TPSS gives ordered Ba0.5Ca0.5NbO3 (#123) (P = 10 GPa) a density of electronic states g(E) within roughly 0.2 eV on either side of the Fermi level of 0.236 states/eV per atom.